Computed values

* B31 nickel monosilicide, biaxially strained by +2.4% in the (001) plane, cell otherwise fixed: MACE-MPA-0 (machine-learned potential) energy relative to the unstrained cell 15.57 meV/atom, mean in-plane stress, positive in tension 8.057 GPa
* Ba₂TiMnO₆ in P4/mmm, No. 123: PBE (remark: not the ground state) magnetic moment 0.30 μB/atom
* TaNb2CN2 in P-6m2, +4.5% biaxial strain in the (0001) plane: PBEsol density of states within about 0.2 eV of the Fermi level 0.449 states/eV per atom, energy relative to the unstrained cell 92.87 meV/atom, mean in-plane stress, positive in tension 28.24 GPa
* L12 Pt3Ga in Pm-3m: CHGNet 0.3.0 (machine-learned potential) longitudinal speed of sound in a polycrystal 3.601 km/s, transverse speed of sound in a polycrystal 0.900 km/s, elastic Debye temperature 123.1 K
* HfZrSi2O8 in I-4m2, +1.5% biaxial strain in the (001) plane: PBEsol volume 11.1 Å³/atom
* AlB2-type scandium diboride in P6/mmm, No. 191, uniaxial [112̄0] strain of +2%: PBEsol lattice constant c 3.474 Å, density 3.692 g/cm³, mean distance to the nearest neighbour 2.034 Å, shortest distance from Sc to its first shell of neighbours 2.504 Å, longest distance from Sc to its first shell of neighbours 2.523 Å, mean transverse strain -0.234 % [lab value: unstrained ScB2 (hexagonal, P6/mmm): a = 3.146, c = 3.518 Å, density = 3.67 g/cm³]
* Si₂GeO₆ in C222, No. 21, uniaxial [100] strain of +2%, laterally clamped: PBEsol uniaxial stress, positive in tension 3.760 GPa
* GaBO₂S in Ima2, No. 46, applied [010]–[001] shear of +2.4%: HSE06@PBE calculated smallest direct gap 3.397 eV
* Mg₄CBr₄ in I4/mmm, No. 139: PBE+D3 hole mass (harmonic mean over directions) 0.404 m_e
* CuCl₂ (copper dichloride) in P4/mmm, No. 123: LDA (remark: doubtful: the reference from which the result counts may be unsound) energy relative to the P21/c structure 306.7 meV/atom
* As₃Ga₃N₄Sb₂ in P3m1, No. 156, under 3 GPa: r2SCAN+rVV10 (remark: doubtful) shortest distance from Sb to its first shell of neighbours 2.721 Å
* ZrPt₃Se₅Te₃ in P3m1, No. 156, -1% equibiaxial strain in (0001): PBE+D3(BJ) volume 22.6 Å³/atom
* ScTaCl₈ in P2, No. 3, applied [010]–[100] shear of +6.75%: LDA calculated smallest direct gap 1.921 eV
* ScCu₂InO₄ in C2/m, No. 12, uniaxial [001] strain of +1.5%: r2SCAN lattice constant a 11.62 Å, lattice constant b 3.255 Å, lattice constant c 5.764 Å, density 5.421 g/cm³, mean distance to the nearest neighbour 1.911 Å, shortest distance from In to its first shell of neighbours 2.176 Å
* VF₂Cl in P4/mmm, No. 123: PBE+U magnetic moment 0.50 μB/atom
* PbZn2PSb in P4mm, at 4 GPa: PBE volume 23.9 Å³/atom
* Pb₂CdTe₃ in P3̄m1, No. 164: MACE-MPA-0 (machine-learned potential) bulk modulus 41 GPa
* Zn6S3SeTe2 in P3m1, +1.6% biaxial strain in the (0001) plane: PBE electron effective mass 0.14 m_e
* Cs₂SnI₆ (dicesium tin hexaiodide) in Fm3̄m, No. 225, uniaxial [001] strain of -2%: PET-OMAD-S (machine-learned potential) lowest optical phonon at the zone centre (negative if imaginary) 10.24 cm⁻¹
* LiAg₂H₆ in P321, No. 150, -1.5% equibiaxial strain in (101̄0): SevenNet-0 (machine-learned potential) energy relative to the unstrained cell 0.967 meV/atom, mean in-plane stress, positive in tension -1.160 GPa
* Ce₂RuAlO₆ in P4/mmm, No. 123: MACE-MPA-0 (machine-learned potential) volume 11.6 Å³/atom
* KLiBi₂O₆ in R32, No. 155: PBEsol lattice constant a 5.745 Å, lattice constant c 14.27 Å, density 6.841 g/cm³, mean distance to the nearest neighbour 2.154 Å, shortest distance from K to its first shell of neighbours 2.477 Å, longest distance from K to its first shell of neighbours 2.477 Å
* Zn₂STe in P3m1, No. 156: PET-MAD-S 1.6+D3(BJ) (machine-learned potential) volume 23.5 Å³/atom
* Ga₃AsSb₂ in Imm2, No. 44, +1.6% equibiaxial strain in (001): PBEsol energy relative to the unstrained cell 3.423 meV/atom, mean in-plane stress, positive in tension 1.334 GPa